Calculated properties

At the DFT (r2SCAN) level, ordered Al0.5In0.5GaS2Se (space group P1, #1) (+1.6% uniaxial strain along [010]) shows a calculated band gap of 1.13 eV.